Task: estimate the MACE-MPA-0 (machine-learned potential) result for the Hf3RuZn2(110) surface (#123) (slab thickness = 9.1 Å).
Answer: surface energy σ 1.66 J/m²